Calculated properties

compound & space group & system & functional & result \\
\hline
hexagonal close-packed W & - & - & DFT-r2SCAN & magnetic moment 0.00 μB per atom \\
GeSi$_{2}$H & #2 & (010)-oriented surface & DFT-r2SCAN & surface energy 0.89 J/m² \\
Cu$_{3}$MoO$_{6}$ & #161 & - & DFT-r2SCAN & calculated least direct gap 1.00 eV \\
BaCaSb$_{2}$Te$_{5}$ & #63 & spin-restricted & DFT-r2SCAN & calculated band gap 0.77 eV \\